{"compound": "the gas-phase dissociative ionization e⁻ + AsO(OH) → AsO + OH⁺ + 2 e⁻", "method": "PBE0-D3(BJ)//ωB97X-D3(BJ)", "remark": "not checked against measurements", "thermochemical threshold energy at 0 K [eV]": 16.82}
{"compound": "reaction NH₃* + Br* → NH₂* + HBr* on Si-terminated TaSi₂(101̄2)", "method": "r2SCAN+rVV10//rev-vdW-DF2", "remark": "the same calculation in rev-vdW-DF2 missed its lab check", "activation barrier from the separately adsorbed reactants [eV]": 1.50}
{"compound": "4H-silicon carbide", "system": "Nᵢ, 4H polytype, charge +2, spin 1/2, about Cs symmetry, nucleus: C with 1 N at 1.27 Å and 2 Si at 1.90 Å, 1.27 Å from the atom with the most spin", "method": "r2SCAN on HSE06 geometries", "remark": "in a test radical the isotropic part was over 25% off the all-electron value", "isotropic ¹³C hyperfine coupling a [MHz]": -15.3, "axial ¹³C hyperfine coupling b (A∥ = a + 2b) [MHz]": 20.8}
{"compound": "OH-terminated amorphous SiO₂ (4.1 OH nm⁻²)", "system": "tetrakis(dimethylamido)hafnium adsorbed on a full inhibitor layer of acetic acid (bound by AcOH + OH* → C2H3O2* + H2O; 3.4 per nm²), less one molecule per cell,, 1.45 nm² of surface per supercell", "method": "ωB97M-V//r2SCAN+rVV10", "remark": "not checked against measurements; one patch of a glass that a learned potential made; the slab has a lower form", "molecular adsorption energy (negative if bound) [eV]": -1.08}
{"compound": "non-crystalline SiOCN with 11 atom % H (represented by Si₄₀O₄₀N₁₈C₁₀H₁₄)", "system": "one Kr atom, lowest-energy interstitial site of one cell, centre 2.87 Å from the nearest pristine host atom, shortest contact with the host Kr···H 2.88 Å", "method": "rev-vdW-DF2 on r2SCAN+rVV10 geometries", "remark": "not checked against measurements; the glass is a bond-switching model", "solution energy (from the free gas, negative if bound) [eV]": -0.35}
{"compound": "iPrOH adsorbed on Ru(0001), with a quarter layer of O in hcp hollows (2×2)", "system": "molecular adsorption, coverage 0.99 nm⁻²", "method": "r2SCAN+rVV10", "remark": "not checked against measurements", "adsorption energy (negative if bound) [eV]": -1.32}
{"compound": "abstraction reaction TaI₅ + CH₃ → TaI₄ + CH₃I in the gas phase", "method": "ωB97X-D3(BJ)", "Hirshfeld charge on the Ta in the first product [e]": 0.28, "C-I distance (new bond in the second product) [Å]": 2.12, "C-I Mayer bond order (new bond in the second product)": 1.05, "Hirshfeld charge on the C in the second product [e]": -0.12}
{"compound": "diamond cubic silicon", "system": "Sn_Si-Nᵢ pair, global-minimum configuration found for each charge state", "method": "DD-r2SCAN", "relaxation volume (charge -1, Fermi level at the valence band top) [Å³]": 13.5, "relaxation volume (charge -1, Fermi level at the conduction band bottom) [Å³]": 16.2, "slope of the formation energy with tensile biaxial strain in the (001) plane (charge -1, Fermi level at the valence band top, minimum over orientations) [meV/%]": -200, "slope of the formation energy with tensile biaxial strain in the (001) plane (charge -1, Fermi level at the valence band top, maximum over orientations) [meV/%]": 84, "slope of the formation energy with tensile strain under uniaxial stress along [110] (charge -1, Fermi level at the valence band top, minimum over orientations) [meV/%]": -120, "slope of the formation energy with tensile strain under uniaxial stress along [110] (charge -1, Fermi level at the valence band top, maximum over orientations) [meV/%]": 101}
{"compound": "glassy In₂O₃", "system": "metal with a share of the trapped electrons at an O vacancy (charge 0)", "method": "r²SCAN", "remark": "such values missed their lab check, which had only other elements; a learned potential made the glass; most sites may ionize in a larger cell; some sites aren't minima in HSE06; some sites include a lasting rearrangement of the glass", "size of the quadrupole coupling C_Q of ¹¹⁵In (mean over 21 sites where that is In) [MHz]": 205, "size of the quadrupole coupling C_Q of ¹¹⁵In (lowest of 21 sites where that is In) [MHz]": 77, "size of the quadrupole coupling C_Q of ¹¹⁵In (highest of 21 sites where that is In) [MHz]": 382, "scatter (1σ) of the size of the quadrupole coupling C_Q of ¹¹⁵In (over 21 sites where that is In) [MHz]": 68, "size of the quadrupole coupling C_Q of ¹¹⁵In (mean over the 4 sites where it's bonded to 3 O) [MHz]": 263, "size of the quadrupole coupling C_Q of ¹¹⁵In (mean over the 11 sites where it's bonded to 4 O) [MHz]": 189}
{"compound": "zinc-blende InAs", "space_group": "F-43m", "system": "Er on In's site, neutral, 1e20 defects/cm³, 300 K, relaxation-time approximation", "method": "r2SCAN + T-matrix and Boltzmann transport", "remark": "this method missed its lab check; the host's gap nearly or wholly closes in this functional", "phonon frequency (below which 50% of the heat is carried) [THz]": 0.95, "phonon mean free path (below which 50% of the heat is carried) [nm]": 260}
{"compound": "gaseous Ti(OMe)2", "system": "name: dimethoxotitanium", "method": "ωB97M-V//ωB97X-D3(BJ)", "change in the cation's energy on relaxing from the neutral's geometry [eV]": -0.20, "change in the anion's energy on relaxing from the neutral's geometry [eV]": -0.04}
{"compound": "orthorhombic Pca2_1 HfO₂ with La and Al on 6.25% and 6.25% of the cation sites and compensating V_O on 3.12% of the O sites", "system": "σ = 0, Hf₂₈La₂Al₂O₆₂ SQS (one configuration), monodomain, direction 1 = longest axis, direction 3 = +P defined from the fluorite structure", "method": "LDA", "remark": "not checked against measurements; the polar phase is strongly distorted", "piezoelectric constant e33 [C/m²]": -1.47, "piezoelectric constant e31 [C/m²]": -0.52, "piezoelectric constant e32 [C/m²]": -1.73, "piezoelectric constant e15 [C/m²]": -0.10, "piezoelectric constant e24 [C/m²]": 0.71}
{"compound": "gas-phase dissociation c-C3F6O → C3F5O (SMILES FC(F)(F)[C]1OC1(F)F) + F", "system": "parent molecule: hexafluoropropylene oxide", "method": "PBE0-D3(BJ)//ωB97X-D3(BJ)", "remark": "not checked against measurements", "bond dissociation energy at 0 K [eV]": 4.92}
{"compound": "clean β-Ga₂O₃(010) surface", "system": "surface O atom (bonded to H and 2 Ga; 0.1 Å below the adsorbate-free surface's top heavy atom) beside reacted acetic acid (split into C2H3O2 (on Ga) and H (on O)), coverage = 0.73/nm2", "method": "PBEsol ΔSCF on r2SCAN+rVV10 geometries", "remark": "its lab check passed, but had no case like this; the surface is metastable, as it has a lower form; other products may be lower", "core-level O 1s binding energy (from the vacuum level of the adsorbate-free surface, calibrated to one measured line) [eV]": 538.54, "core-level O 1s binding-energy shift (relative to the substrate's own line) [eV]": 2.11}
{"compound": "AlN(10-10), with one OH on each top Al and one H on each top N, after replacing 4.3 OH per nm² by Cl", "system": "reaction OH(surface) + HCl(g) → Cl(surface) + H2O(g), 0.93 nm² cell", "method": "RPBE//r2SCAN+rVV10", "remark": "not checked against measurements; the starting surface has a lower form", "mean reaction energy (from zero up to this coverage) [eV]": -0.03, "mean reaction energy (from 2.2 per nm² up to this coverage) [eV]": 0.02}
{"compound": "amorphous HfO2 with 6.7 OH per nm²", "system": "reaction O-H* + AlMe2(OiPr) → O-AlMe(OiPr)* + CH4 (first ligand exchange), 1.19 nm² cell", "method": "ωB97M-V//r2SCAN+rVV10", "remark": "r2SCAN+rVV10 missed its lab check on barriers; one patch of a glass that a learned potential made", "activation barrier (from the adsorbed state) [eV]": 0.92, "transition-state energy (relative to the separated reactants) [eV]": -1.67, "reverse barrier (from the adsorbed products) [eV]": 1.88}
{"compound": "hydroxylated monoclinic ZrO₂(1̄11) surface bearing 4.5 bridging OH/nm², after 0.8 OH/nm² were substituted by Br", "system": "periodic surface cell, 1.33 nm² in area", "method": "r2SCAN+rVV10", "mean Bader charge (added Br bonded to 1 Zr) [e]": -0.72, "mean Br-Zr bond length (added Br bonded to 1 Zr) [Å]": 2.780}
{"compound": "amorphous multicomponent oxide with In, Ga and Zn cations in a mole ratio of 5:1:6", "system": "In atom (bonded to 6 O; to 5 O without the defect; 3.69 Å from the defect) at an O vacancy holding one H (charge -1; as H on metal; the missing O was bonded to 1 In, 1 Ga and 1 Zn; nearest metals In at 1.7 Å, In at 2.0 Å, In at 2.3 Å, Zn at 2.3 Å and Zn at 3.7 Å)", "method": "r²SCAN", "remark": "such values missed their lab check, which had only other elements; a learned potential made the glass; the structure isn't a minimum in HSE06; metals trap two of the electrons, and in HSE06 such forms are almost never as stable as charge +1", "quadrupole coupling C_Q of ¹¹⁵In [MHz]": -143, "field-gradient asymmetry η": 0.30}
{"compound": "3C-gallium phosphide", "system": "Si_Ga-Hᵢ pair, global-minimum configuration found for each charge state", "method": "r²SCAN", "remark": "not checked against measurements", "relaxation volume (charge 0) [Å³]": -1.5, "slope of the formation energy with tensile biaxial strain in the (001) plane (charge 0) [meV/%]": 9, "slope of the formation energy with tensile strain under uniaxial stress along [110] (charge 0, minimum over orientations) [meV/%]": -4, "slope of the formation energy with tensile strain under uniaxial stress along [110] (charge 0, maximum over orientations) [meV/%]": 13}
{"compound": "the gas-phase dissociation EtCHO → CH3CH2CO + H", "system": "parent molecule: propanal", "method": "PBE0-D3(BJ)//ωB97X-D3(BJ)", "remark": "not checked against measurements", "bond dissociation energy at 0 K [eV]": 3.66}
{"compound": "In-substituted polar orthorhombic Hf₀.₅Zr₀.₅O₂ with In on 18.8% of cation sites and 4.69% of the O sites vacant to compensate it", "system": "fully relaxed, single Hf₁₃Zr₁₃In₆O₆₁ SQS", "method": "GGA-PBEsol", "remark": "not checked against measurements; the polar phase is strongly distorted; a more distorted form of the stress-free polar phase is lower", "lattice constant a [Å]": 5.204, "lattice constant b [Å]": 5.080, "lattice constant c [Å]": 5.090}
{"compound": "amorphous Al2O3 with 7.2 OH per nm²", "system": "surface Al atom (bonded to 4 O, and to O of the adsorbate; 2.4 Å below the adsorbate-free surface's top heavy atom) beside reacted CO2 (turned into CHO3 (with OH from the slab, on Al)), coverage 0.90 per nm²", "method": "r2SCAN+rVV10", "remark": "one small patch, and a learned potential made the glass; the surface is metastable, as it has a lower form; other products may be lower", "shortest bond length Al-O [Å]": 1.85, "longest bond length Al-O [Å]": 1.93, "bond length Al-O (to the adsorbate) [Å]": 1.89}
{"compound": "O vacancy with added N near the interface of monoclinic HfO2(001) on amorphous SiO2", "system": "0.2 Å inside the m-HfO₂ layer, measured from interface 1", "method": "HSE06", "remark": "one site in one model; the defect moves or rebonds away from this site; not checked against measurements", "binding energy (positive if bound) relative to a free N atom (Fermi level at mid-gap of monoclinic HfO2) [eV]": 2.67}
{"compound": "Si₀.₅Ge₀.₅(100)-(2×1):H surface (one H on each dimer atom) with 13.1 O per nm² then adsorbed", "system": "removal of one surface atom as SiO(g), periodic surface cell, 1.23 nm² in area", "method": "rev-vdW-DF2//r2SCAN+rVV10", "remark": "not checked against measurements; a rebuilt layer, which a real surface needn't reach; an upper bound; one random arrangement of the alloy", "removal energy (at the easiest site found, with any ligands taken from the surface) [eV]": 4.86}